First-principles data

Within r2SCAN, the (0 1 0) surface plane of Al1 Ga1 N2 (Pmc2<sub>1</sub>, No. 26) (16.5 Å film) is found to have an EA of 3.40 eV. Within PBE, a neutral In vacancy (site 2 of 4) in In4AlAs5 (Cm) (30-atom cell) (remark: doubtful: the moment doesn't fit the electron count, so bands are partly filled on this k-mesh) is found to have a total spin magnetic moment of the cell of 0.555 μ_B and a max. atomic spin moment m<sub>s</sub> of 0.076 μ_B. The (0001) surface plane of C40 TaGe<sub>2</sub> (13.6 Å film) was studied in vdW-DF-cx, where its D(E) averaged from about 0.2 eV below to about 0.2 eV above E<sub>F</sub> equals 0.625 states/eV per atom. Within rev-vdW-DF2, B2 C1 Te1 (P3m1, No. 156) is found to have a unit-cell parameter a of 3.071 angstrom, a unit cell dimension c of 6.236 angstrom, a density of 5.255 g/cc, an average nearest-neighbor distance of 1.803 angstrom and an average spacing between adjacent layers of 6.236 angstrom.